{"formula": "KNa₂Au₃Sb₂", "sg": "R3m, rhombohedral", "xc": "PET-MAD-S 1.6 (machine-learned potential)", "remark": "doubtful: the cell and its end members may not have kept one structure", "energy of mixing ΔE_mix (reference states: K₃Au₃Sb₂ and Na₃Au₃Sb₂, both in space group R3̄m) [meV per atom]": 34.97}